Calculated properties

GAM gives Pt2NiSi2 (P3m1) a mean atomic volume of 16 Å³/atom.
r2SCAN gives Nb$_{2}$Ni$_{2}$Zn$_{3}$ (C2/m) (uniaxially strained by +2% along [010], zero transverse strain) an avg. NN distance r$_{NN}$ of 2.449 Å, a minimum distance from Ni to its nearest neighbors of 2.415 Å and a d$_{max}$ from Ni to its first coordination shell of 2.810 Å.
PBEsol predicts that CaMgSn$_{2}$O$_{6}$ (Pmn2$_{1}$) (constrained to the CaMgTi$_{2}$O$_{6}$ lattice) (remark: doubtful) has a hole effective mass m$_{h}$* harmonically averaged over directions of 2.087 m_e.
PBEsol predicts that Ce$_{2}$Ru$_{2}$Al$_{2}$C (C2/m) has a mean atomic volume of 18 Å³/atom.